First-principles data

crystal; symmetry; theory; magnetization M [μB/atom]
Ag2YBiS4; R-3m; GGA-PBE; 0.0
Ti2O3(SO4); F222; r2SCAN+rVV10; 0.0